Task: estimate the r²SCAN result for Ba on c-BN(110).
Answer: interfacial energy σ 2.52 J m⁻²

Task: estimate the r²SCAN result for the diamond (111)/Y2C interface.
Answer: interfacial energy σ 2.45 J m⁻²

Task: estimate the r²SCAN result for the Ga2AsSb (110)/ZrAl3 interface.
Answer: interfacial energy σ 0.82 J m⁻²

Task: estimate the r²SCAN result for the InP (110)/TiN interface.
Answer: interfacial energy σ 1.97 J m⁻²

Task: estimate the r²SCAN result for Cu2Sb on Ga2AsSb(110).
Answer: interfacial energy σ 0.53 J m⁻²

Task: estimate the r²SCAN result for Mo3P on AlSb(110).
Answer: interfacial energy σ 1.23 J m⁻²

Task: estimate the r²SCAN result for the Si (111)/CoSi interface, with Zn segregated at the interface.
Answer: interfacial energy σ 1.54 J m⁻²

Q: What does r²SCAN give for V3Pt on ZnS(110)?
A: The interfacial energy σ is 0.65 J m⁻².

Q: What does r²SCAN give for the Si (111)/C49-TiSi2 interface, with Sn segregated at the interface?
A: The interfacial energy σ is 1.39 J m⁻².

Q: What does r²SCAN give for Ba on AlSb(001)?
A: The interfacial energy σ is -2.53 J m⁻².

Task: estimate the r²SCAN result for the c-BN (001)/YPt3 interface.
Answer: interfacial energy σ 3.36 J m⁻²

Q: What does r²SCAN give for the H-terminated diamond (110)/Ti3Pt interface?
A: The interfacial energy σ is 1.00 J m⁻².

Task: estimate the r²SCAN result for the Si (001)/Ti5Si3 interface, with Al segregated at the interface.
Answer: interfacial energy σ 0.93 J m⁻²

Q: What does r²SCAN give for Ti2Ga3 on SiGe(001)?
A: The interfacial energy σ is 0.81 J m⁻².

Q: What does r²SCAN give for the 6H-SiC (0001)/Pd3B interface?
A: The interfacial energy σ is 1.19 J m⁻².

Task: estimate the r²SCAN result for VB2 on ZnO(000-1).
Answer: interfacial energy σ 0.53 J m⁻²

Task: estimate the r²SCAN result for the AlGaN2 (000-1)/TiPdGe interface.
Answer: interfacial energy σ 0.21 J m⁻²

Task: estimate the r²SCAN result for the Ga2AsP (110)/YAu interface.
Answer: interfacial energy σ -0.52 J m⁻²

Task: estimate the r²SCAN result for the Ga2AsSb (001)/VP interface.
Answer: interfacial energy σ 1.68 J m⁻²

Task: estimate the r²SCAN result for the ZnS (001)/Ti3Cu4 interface.
Answer: interfacial energy σ -0.79 J m⁻²

Q: What does r²SCAN give for the BeTe (001)/TaRh3 interface?
A: The interfacial energy σ is 1.07 J m⁻².

Task: estimate the r²SCAN result for the GaP (001)/PtAl2 interface.
Answer: interfacial energy σ 1.15 J m⁻²

Task: estimate the r²SCAN result for the AlGaN2 (000-1)/NbSi2 interface.
Answer: interfacial energy σ 1.73 J m⁻²

Task: estimate the r²SCAN result for the Si (111)/Rh2Si interface, with Sb segregated at the interface.
Answer: interfacial energy σ 0.30 J m⁻²